Computed values

| crystal | space group | system | functional | result |
|---|---|---|---|---|
| ZnCN2 | R-3m | - | rVV10 | elastic stiffness coefficient c44 11.45 GPa; max. Γ phonon freq. (computed cell) 1993 cm^-1; ν (Hill average) 0.371 |
| AgHfZrPd | P4mm | - | DFT (r2SCAN) | mass density 10.59 g/cm3; ⟨dNN⟩ 2.835 Å; cell parameter a 3.391 Å; c lattice constant 6.603 Å; average distance between Ag and its 13 nearest neighbours 3.055 Å |
| VZnAlGa | I-4m2 | 3 + 3 superlattice | DFT (r2SCAN) | mass density 6.236 g/cm3; ⟨dNN⟩ 2.586 Å; cell parameter a 3.658 Å; c lattice constant 25.44 Å; average distance between Ga and its 12 nearest neighbours 2.737 Å; average distance between Al and its 12 nearest neighbours 2.720 Å |
| CrMoGe2O4 | R-3m | 1 + 1 superlattice | DFT-PBEsol | E_f -1.41 eV atom⁻¹ |